When a (11$\bar{2}$0) slab of InAl$_{2}$P$_{2}$As (P3m1, No. 156) (thickness t = 10.0 Å) is calculated with PBE0@PBE, the IP is 6.22 eV.

We ran HSE06@PBE on a (11$\bar{2}$0) slab of CuPt-ordered In$_{0.5}$Ga$_{0.5}$P (thickness t = 4.0 Å) and found that its IP is 5.93 eV.

We ran r2SCAN meta-GGA on a (001) slab of diamond cubic Si (Fd$\bar{3}$m, No. 227) (4.1 Å thick hydrogen-passivated film) and found that its IP is 5.86 eV.

We ran r2SCAN meta-GGA on a (11$\bar{2}$0) slab of PbSnSe$_{2}$ (lead tin selenide) (R$\bar{3}$m, No. 166) (thickness t = 17.3 Å) and found that its IP is 4.52 eV.

When a (110)-oriented slab of GaAs (gallium arsenide) (about 10 Å thick, with antimony in place of the outermost arsenic) is calculated with DFT-LDA, the IP is 4.70 eV.

We ran GGA-PBEsol on a (001) slab of ScGaO$_{3}$ (scandium gallium oxide) (Pnma, No. 62) (thickness t = 10.0 Å) and found that its IP is 6.44 eV.

When a (11$\bar{2}$0) slab of Ga$_{2}$NP (P3m1, No. 156) (thickness t = 7.0 Å) is calculated with GGA-PBEsol, the IP is 5.33 eV.

We ran HSE06 hybrid DFT on a (11$\bar{2}$0) slab of InAlPAs (P3m1, No. 156) (thickness t = 8.2 Å) and found that its IP is 5.89 eV.

When a 2D sheet of WMoSe$_{2}$Te$_{2}$ is calculated with HSE06@PBE (remark: doubtful), the IP is 5.50 eV.

When a (001) slab of PbF$_{2}$ (lead fluoride) (P4$_{1}$2$_{1}$2, No. 92) (thickness t = 8.0 Å) is calculated with r2SCAN+D3(BJ), the IP is 6.77 eV.

We ran GGA-PBEsol on the (100) surface of SnSi5 (I-4m2) (4.0 Å film, hydrogen-capped) and found that its IP is 4.72 eV.

When the (110) surface of chalcopyrite BeSiAs2 (I-42d) (15.1 Å film) is calculated with GGA-PBEsol, the IP is 5.12 eV.